Simulation summary

| Compound | Symmetry | System | Theory | δ(Sb) relative to InSb [mm/s] | Antimony nuclear quadrupole coupling e²Qq [mm/s] | V_zz at the Sb nucleus [×10²¹ V/m²] | η of the EFG at Sb |
|---|---|---|---|---|---|---|---|
| Ca2InSbAs | P21/m | 121Sb Mössbauer spectrum | r2SCAN+rVV10 | -0.85 | 13.28 | -30.3 | 0.53 |
| Li2TlSbCl6 | R-3 | 121Sb Mössbauer spectrum | r2SCAN+rVV10 | -10.83 | -0.68 | 1.56 | 0.00 |
| Sr4BiSbO | I4mm | 121Sb Mössbauer spectrum | r2SCAN+rVV10 | 1.67 | 1.19 | -2.71 | 0.00 |
| HgSb₂I₆ | P3̄1m | 121Sb Mössbauer resonance | r2SCAN+rVV10 | -8.36 | -0.26 | 0.59 | 0.04 |
| Nb₄AuC₂Sb | P6̄m2 | 121Sb Mössbauer resonance | r²SCAN | 0.63 | 6.77 | -15.4 | 0.00 |
| Zr5SbP2 | I4/mcm | 121Sb Mössbauer spectrum | r²SCAN | 2.48 | -2.77 | 6.31 | 0.00 |
| Tl2AuSbBr6 | P1 | 121Sb Mössbauer spectrum | r2SCAN+rVV10 | -9.28 | -0.70 | 1.60 | 0.83 |
| Na₃Eu₃Bi₂Sb | P6̄2m | 121Sb Mössbauer resonance | r2SCAN+rVV10 | 1.35 | 3.05 | -6.96 | 0.00 |
| La3SbPN | P21/m | 121Sb Mössbauer spectrum | r2SCAN+rVV10 | 1.02 | -5.09 | 11.6 | 0.23 |
| TlBa2SbS5 | Cmc21 | 121Sb Mössbauer spectrum | r2SCAN+rVV10 | -7.63 | 7.82 | -17.8 | 0.01 |
| Pu2SbTe | P4/mmm | 121Sb Mössbauer spectrum | r2SCAN+rVV10 | 1.27 | -0.53 | 1.21 | 0.00 |
| YCo₂Sb₂ | I4/mmm | 121Sb Mössbauer resonance | r²SCAN | 2.10 | -8.02 | 18.3 | 0.00 |
| ordered In₀.₇₅Al₀.₂₅Sb | I4̄2m | 121Sb Mössbauer resonance | r2SCAN+rVV10 | 0.72 | 1.84 | -4.20 | 0.36 |
| C₁₂H₁₀Cl₃N₂Sb | P1̄ | 121Sb Mössbauer resonance | r2SCAN+rVV10 | -8.33 | 6.85 | -15.6 | 0.38 |
| Sn2SbSe3 | Immm | 121Sb Mössbauer spectrum | r2SCAN+rVV10 | -6.12 | 9.19 | -21.0 | 0.77 |
| SbN₂H₆F₅ | Pnma | 121Sb Mössbauer resonance | r2SCAN+rVV10 | -6.62 | 14.88 | -33.9 | 0.10 |
| GaSbO4 | P21/c | 121Sb Mössbauer spectrum | r²SCAN | 8.32 | 5.43 | -12.4 | 0.15 |
| Ca₄Hg₃Sb | I4/mmm | 121Sb Mössbauer resonance | r²SCAN | 0.62 | 1.80 | -4.10 | 0.00 |
| 6H-Ba₄Sb₂O₉ | - | 121Sb Mössbauer resonance | r²SCAN | 7.36 | -4.37 | 9.96 | 0.00 |
| Na3Sb(BO3)(PO4) | P21/m | 121Sb Mössbauer spectrum | r²SCAN | -6.02 | 16.18 | -36.9 | 0.16 |
| Sn₅SbTe₄ | I4/m | 121Sb Mössbauer resonance | r2SCAN+rVV10 | -0.66 | -3.24 | 7.40 | 0.00 |
| RhSb₂ | Pnnm | 121Sb Mössbauer resonance | r²SCAN | -0.35 | 8.34 | -19.0 | 0.52 |
| Sr₃Ca₂Sb₃ | P6₃/mcm | 121Sb Mössbauer resonance | r2SCAN+rVV10 | 1.32 | 3.76 | -8.57 | 0.16 |
| In₃SbSe₆ | P2₁/m | 121Sb Mössbauer resonance | r2SCAN+rVV10 | -6.37 | 4.50 | -10.3 | 0.18 |